Calculated properties

Co₄Nb₂ZrGe₄ (Immm)
functional: SG4
mean density of states in a window of roughly ±0.4 eV centred on EF: 0.713 states/eV per atom

Ga₄Co₂Zr₃ (P-6), Ir_Co (next to 3 Ga and 6 Zr), sublattice concentration 1/6
functional: GGA-PBEsol
remark: doubtful: two programs disagree under PBEsol
mean density of states in a window of roughly ±0.4 eV centred on EF: 0.512 states/eV per atom

SiAs₂, Va_As (q = 0) (site 3 of 4) in a sheet, 48-atom supercell
functional: HSE
thickness t measured between outermost atomic centres: 5.886 Å
average outward relaxation of the first-neighbor shell around the defect: -0.385 Å
maximum displacement of a host atom from its unrelaxed position: 0.588 Å

Cu₂NiCo₄ (R3m)
functional: r2SCAN+rVV10
mean density of states in a window of roughly ±0.2 eV centred on EF: 0.721 states/eV per atom
spin polarization around the Fermi energy: -62.84 %
largest local magnetic moment (spin contribution): 1.959 Bohr magnetons

MnLiPO₄ (Cmcm), Fe_Mn, sublattice concentration 1/4
functional: BEEF-vdW
remark: not the ground state; doubtful: it includes the strain energy of another functional's geometry
energy of substitution: 1.26 eV

Bi₂ZnSr₆ (P31m), Va_Sr (q = 0) (11-fold site), supercell size: 27 atoms, reference: pure elements
functional: PET-OMat-S (machine-learned potential)
E_f: 0.97 eV

Nb3VN5 (Cm)
functional: r²SCAN
heat of formation: -1.24 eV/atom

In₂AgNi (Imm2)
functional: optB86b-vdW
calculated band-gap energy: 0.00 eV